{"compound": "α-cristobalite SiO2(101) with 4.9 single silanols per nm²", "system": "reaction O-Si(OEt)3* + NH2 → O-Si(OEt)2(OCHMe)* + NH3 (hydrogen abstraction by a radical; following O-H* + Si(OEt)4 → O-Si(OEt)3* + EtOH; the grafted Si is bonded to one O of the surface), 1.63 nm² cell", "method": "rev-vdW-DF2//r2SCAN+rVV10", "remark": "not checked against measurements; no other adsorption site was searched", "E(pre-reaction complex) − E(surface) − E(gas-phase reactant) [eV]": -0.17}
{"compound": "ordered Hf0.5Zr0.5O2", "space_group": "Pc", "system": "C_O-Sr_Hf complex, polar orthorhombic phase, Hf and Zr in alternate (001) planes, charge -1, spin 1/2, on the O site with 2 Hf and 1 Zr at a mean 2.11 Å, about C1 symmetry, nucleus: Sr with 7 O at 2.36 to 3.06 Å and 1 C at 2.61 Å, part of the defect, 2.61 Å from the atom with the most spin", "method": "PBEsol on HSE06 geometries", "remark": "the isotropic part lacks core polarization", "strontium-87 Fermi-contact hyperfine coupling [MHz]": 2.47, "b(⁸⁷Sr) (hyperfine convention A∥ = a + 2b) [MHz]": -0.63}
{"compound": "bare tetragonal SrTiO3(001), TiO2-ended", "system": "ordered monolayer of the phosphonic acid C8H19O3P (R-PO(OH)2 → RPO3H* + H*, R = octyl, H* on a surface anion), 4.95 molecules per nm², 3 per cell", "method": "r2SCAN+rVV10 on rev-vdW-DF2 geometries", "remark": "not checked against measurements; a proton has passed between the heads, so the equation gives their average form", "energy change per molecule on reaction of the gas with the uncoated surface (negative if energy is released) [eV]": -3.33}
{"compound": "C impurity in a Σ13 [001](510) symmetric tilt boundary of BCC W", "system": "interstitial, 3.91 solute atoms per nm²", "method": "PBEsol + Landauer transport", "remark": "the same calculation in r2SCAN missed its lab check on pure metals' clean boundaries; may not be converged", "increase in resistance-area product over the clean boundary [fΩ m²]": 0.566, "ASR (area-specific resistance) [fΩ m²]": 1.32, "electron reflection coefficient R (mean) [%]": 55.9, "Landauer conductance per unit area [×10¹⁵ S/m²]": 0.4231}
{"compound": "clean m-ZrO2(001)", "system": "etch step Br2(g) → Br (on 1 O) + Br (on 2 Zr), with the surface's O-Zr and Zr-O formed, and O-Zr and Zr-O parted (Br2 breaking its Br-Br bond), 1.07 nm² cell", "method": "ωB97M-V//r2SCAN+rVV10", "remark": "not checked against measurements; the surface is metastable, as it has a lower form", "ΔE from the separated reactants to the product [eV]": -1.71}
{"compound": "Ru(0001) with a quarter monolayer of atomic oxygen adsorbed at hcp hollows in a (2×2) arrangement", "system": "C atom (in a molecule with no bond to the surface; bonded to 3 H and C) of intact adsorbed SiMe3(OEt), coverage 0.99 per nm²", "method": "PBEsol ΔSCF on r2SCAN+rVV10 geometries", "remark": "its lab check passed, but had no case like this", "C 1s BE (vs. EF, one-point calibration to experiment) [eV]": 284.28}
{"compound": "otherwise clean GaAs(111)A-2×2", "system": "reaction AsH3(g) + Cl* → AsH2* + HCl(g) (exchange with a surface group; the molecule's H atom bonds to the surface group's Cl atom, and the rest of the molecule stays on the surface) at a surface Ga atom, a neighbouring As bears H, 1.66 nm² cell", "method": "r2SCAN+rVV10", "remark": "not checked against measurements", "activation energy from the adsorbed state [eV]": 1.26, "transition-state energy relative to the separated reactants [eV]": 0.69, "Ea,rev (from adsorbed products) [eV]": 0.16, "overall reaction barrier, maximum energy rise from any state to a subsequent state, including product desorption [eV]": 1.55}
{"compound": "V_O–S complex near the a-Al2O3/a-InGaZnO4 interface", "system": "5.1 Å into the amorphous Al2O3 from interface 1", "method": "HSE06", "remark": "one site in one model; a metastable level; the passivant doesn't stay bonded at the defect; the defect moves or rebonds away from this site; an unsure charge correction; this method missed its lab check", "+6/+5 trap level above the valence band edge of amorphous InGaZnO4 [eV]": 2.39}
{"compound": "Ga dangling bond (backed by two As and one O) with Zn in place of the Ga near the interface of Al2O3 on cation-terminated In0.5Ga0.5As(001)", "system": "0.4 Å into the In0.5Ga0.5As from interface 1, the upper cation-terminated (001) face of In0.5Ga0.5As against Al2O3", "method": "r²SCAN", "remark": "one site in one model; shallow levels aren't counted", "stable charge state across the In0.5Ga0.5As band gap [e]": 0.00}
{"compound": "4-layer GaSe with AbbA CaaC BccB CbbC stacking", "system": "sites lettered from the bottom, anions in capitals", "method": "rev-vdW-DF2 with spin-orbit coupling", "remark": "not checked against measurements", "calculated E_gap [eV]": 1.01}
{"compound": "(0001)-oriented β-Si3N4 with 6.0 NH2 and 6.0 NH surface species per nm²", "system": "band of the symmetric C-H stretch of CH3 bonded to O (2 modes per cell) at the reacting site after the step N-H* + SiPh(OMe)3 → N-SiPh(OMe)2* + MeOH, 1.5 nm² cell", "method": "rev-vdW-DF2", "remark": "not checked against measurements; the product may have lower forms", "integrated IR absorption intensity per cell, polarised along the surface normal [km/mol]": 32}
{"compound": "Ta diffusion along the coincidence interface of Ru(0001) with Si-terminated 3C-SiC(111)", "system": "matched at 4:3 surface cells, rotated by 30°, SiC strained by 1.4% and 1.4%", "method": "RPBE", "remark": "the same calculation in r2SCAN missed its lab check; an idealized interface", "total activation energy for diffusion along [2-1-10] [eV]": 4.46, "total activation energy for diffusion along [01-10] [eV]": 4.46, "minimum activation energy over directions, referenced to bulk diffusion [eV]": -0.29, "lowest grain-boundary diffusion activation energy relative to bulk, including the segregation energy [eV]": -1.12}